DFT results

r2SCAN+rVV10 predicts that MoOCl4 adsorbed on a full inhibitor layer of ethanol (bound by EtOH → C2H5O* + ½ H2; 6.7 per nm²) on bare W(110) slab (1.48 nm² supercell) (remark: the adsorbed precursor is ionized, so this holds only at about one per cell) has a shortest distance from the molecule's Cl to an inhibitor's H of 2.61 Å, a height of the precursor's Mo above the undisturbed layer's top heavy atom of 1.8 Å and a net Bader charge of the adsorbed molecule of -0.91 e.